Calculated properties

rock-salt HgS (Fm-3m) by vdW-DF3-opt2 → density of states within about 0.2 eV of the Fermi energy 0.497 states/eV per atom, ⟨v_F⟩ 5.458 10⁵ m/s
intermetallic TiNb9 (P4/mmm) by MACE-MPA-0 (machine-learned potential) → volume 18.2 Å3/atom
RuFeP2 (P21/m) by r2SCAN → magnetization M 0.11 μB/atom
intermetallic Hf3Co4Al (R-3m) by HSE06 → formation energy per atom -0.57 eV per atom
intermetallic Au2InPd7Sn2 (Cm) by PBEsol → density of states within about 0.4 eV of the Fermi energy 0.432 states/eV per atom
ordered Si0.5Ge0.5 (Cm) by r2SCAN → Ge-site bond length averaged over the 4 nearest neighbours 2.418 angstrom
titanium tin platinum sulfide (TiSnPtS6) (P3m1), +1.6% biaxial strain in the (0001) plane, other dimensions held by rev-vdW-DF2 (remark: doubtful: the gap is so narrow that the bands may be inverted) → hole effective mass (harmonic mean over directions) 1.292 mₑ
Nb (Im-3m), +1.6% biaxial strain in the (110) plane, other dimensions held by PBEsol → density of states within about 0.2 eV of the Fermi energy 1.571 states/eV per atom, ⟨v_F⟩ 5.441 10⁵ m/s, strain energy 9.807 meV atom⁻¹, avg. in-plane stress (+ = tension) 5.846 GPa
intermetallic Sc5Pt4Hg (P4/mmm) by MACE-MPA-0 (machine-learned potential) (remark: without LO-TO splitting) → maximum zone-center phonon frequency (no LO-TO splitting) 247 1/cm
ReW3Se7Te (P3m1) by optB88-vdW → formation energy per atom -0.38 eV per atom
SrMnHgGa2 (P4/mmm) by SevenNet-0 (machine-learned potential) → single-crystal elastic constant C44 3.44 GPa, Voigt-Reuss-Hill Poisson ratio ν_VRH 0.381
hafnium aluminum gallium nitride (Hf6AlGaN2) (Amm2), +0.8% uniaxial strain along [001] by PBEsol → density of states within about 0.2 eV of the Fermi energy 0.471 states/eV per atom, strain energy 0.542 meV atom⁻¹, axial stress under uniaxial loading (tensile positive) 1.387 GPa
Al5GaN5As (P1), -1.2% biaxial strain in the (001) plane by r2SCAN+D3(BJ)-ATM → volume 11.9 Å3/atom
Ba3CaSn2O9 (P-3m1), -1% biaxial strain in the (10-10) plane by PBEsol → density of states within about 0.4 eV of the Fermi energy 0.821 states/eV per atom, strain energy 1.880 meV atom⁻¹, avg. in-plane stress (+ = tension) -1.799 GPa
strontium yttrium hydride (SrY2H8) (P4/mmm) by vdW-DF-C09 → single-crystal elastic constant C44 23.50 GPa, Voigt-Reuss-Hill Poisson ratio ν_VRH 0.233, v_L (polycrystal) 5.259 km/s, speed of sound (shear waves, polycrystal) 3.104 km/s, Debye temperature from elastic constants 421.0 K
iron diselenide (C2/m) by r2SCAN → Fe-site bond length averaged over the 6 nearest neighbours 2.381 angstrom